Computed values

With PBEsol, we obtain for the (0001) surface plane of α-Ti2O3 (9.3 Å slab) a surface energy of 1.85 J/m2. Calculations on the (11-20) surface plane of wurtzite AlAs in P6_3mc (16.2 Å slab) with PBEsol yield a surface energy of 0.74 J/m2. Calculations on the (001) surface of Na3AsS4 in P-421c (10.8 Å film) with rev-vdW-DF2 (remark: doubtful: it includes the strain energy of another functional's geometry) yield a surface energy of 0.42 J/m2. With PET-MAD-S 1.6 (machine-learned potential), we obtain for the (11-20) surface plane of AlGa2Sb3 in P3m1 (4.4 Å slab) a surface energy of 0.51 J/m2. With PET-OMat-S (machine-learned potential), we obtain for the (001) surface plane of AlCu2Co2 in I4/mmm (7.3 Å slab) a surface energy of 1.62 J/m2. With PBEsol+D3, we obtain for the (0001) surface plane of quartz (SiO2) in P3_221 (7.3 Å slab) (remark: doubtful: it includes the strain energy of another functional's geometry) a surface energy of 2.43 J/m2. Experiment gives SiO2 (quartz, P3121) a mean surface energy of 0.78 J/m² (powder). With PBE, we obtain for the (110) surface plane of Pt2Mo-type Ni2V in Immm (10.2 Å slab) (remark: doubtful: it includes the strain energy of another functional's geometry) a surface energy of 2.20 J/m2. With PET-OMAD-S (machine-learned potential), we obtain for the (110) surface of KHg2 in Imma (8.6 Å film) a surface energy of 0.31 J/m2. Calculations on the (001) surface of rock-salt TiN in Fm-3m (10.5 Å film) with LDA (remark: doubtful: it includes the strain energy of another functional's geometry) yield a surface energy of 1.79 J/m2. With PBEsol, we obtain for the (11-20) surface of InGaNAs in P3m1 (5.6 Å film) a surface energy of 0.70 J/m2. Calculations on the (10-10) surface of HfTaC2 in R-3m (4.6 Å film) with PBE yield a surface energy of 3.87 J/m2. Calculations on the (001) surface plane of epsilon-InAu3 (10.3 Å slab) with PBE (remark: doubtful: it includes the strain energy of another functional's geometry) yield a surface energy of 0.46 J/m2. With LDA, we obtain for the (11-20) surface plane of ordered Hf0.5Zr0.5 in P-6m2 (16.1 Å slab) (remark: doubtful: it includes the strain energy of another functional's geometry) a surface energy of 2.14 J/m2. With PBEsol, we obtain for the (001) surface plane of CrMoSi2 in P2_1 (9.4 Å slab) a surface energy of 2.50 J/m2. Calculations on the (10-10) surface of wurtzite BP in P63mc (8.3 Å film) with PBE yield a surface energy of 1.46 J/m2. Calculations on the (010) surface plane of InCuTe2 in C2/m (6.2 Å slab) with PET-OMAD-S (machine-learned potential) yield a surface energy of 0.45 J/m2. With PET-OMat-S (machine-learned potential), we obtain for the (001) surface plane of MnS2 in Fd-3m (7.0 Å slab) a surface energy of 0.45 J/m2. With PBEsol, we obtain for the (11-20) surface plane of MoAlNb in P3m1 (9.0 Å slab) a surface energy of 2.36 J/m2. Calculations on the (100) surface of orthorhombic PdSe2 in Pbca (9.5 Å film) with PET-MAD-S 1.6 (machine-learned potential) yield a surface energy of 0.25 J/m2. With PBEsol, we obtain for the (11-20) surface plane of PtSeTe in P3m1 (9.8 Å slab) a surface energy of 0.95 J/m2. Calculations on the (11-20) surface plane of HfN in P6_3/mmc (9.4 Å slab) with PBEsol yield a surface energy of 2.89 J/m2. With MACE-MPA-0 (machine-learned potential), we obtain for the (110) surface plane of Ru2CrLi in Fm-3m (4.1 Å slab) a surface energy of 1.73 J/m2. With CHGNet 0.3.0 (machine-learned potential), we obtain for the (010) surface plane of CoZr2P in P2_1/m (5.5 Å slab) a surface energy of 1.33 J/m2. Calculations on the (010) surface plane of β-ZrSi in Cmcm (14.8 Å slab) with LDA (remark: doubtful: it includes the strain energy of another functional's geometry) yield a surface energy of 2.39 J/m2. Calculations on the (100) surface plane of FeNi3 in I4/mmm (5.2 Å slab) with PET-OMat-S (machine-learned potential) yield a surface energy of 2.47 J/m2. Calculations on the (11-20) surface plane of MnTe in P6_3/mmc (8.4 Å slab) with PBE (remark: not the ground state) yield a surface energy of 0.43 J/m2. Calculations on the (100) surface of GaAl4As5 in I-4 (18.0 Å film) with PBE (remark: doubtful: it includes the strain energy of another functional's geometry) yield a surface energy of 1.18 J/m2. Calculations on the (001) surface plane of MoW2Si6 in C2/m (8.9 Å slab) with MACE-MPA-0 (machine-learned potential) yield a surface energy of 2.63 J/m2. With LDA, we obtain for the (111) surface plane of bcc Fe in Im-3m (6.5 Å slab) (remark: doubtful: it includes the strain energy of another functional's geometry) a surface energy of 3.70 J/m2. Experiment gives Fe (Im-3m) a mean surface energy of 1.95 J/m². Calculations on the (111) surface plane of L12 FePd3 (8.8 Å slab) with PBE (remark: doubtful: it includes the strain energy of another functional's geometry) yield a surface energy of 1.53 J/m2. With PET-OMAD-S (machine-learned potential), we obtain for the (100) surface of SnSi2CGe2 in Imm2 (7.7 Å film) a surface energy of 1.20 J/m2. With r²SCAN, we obtain for the (11-20) surface plane of Sn4GeSeTe4 in R3m (8.7 Å slab) a surface energy of 0.21 J/m2.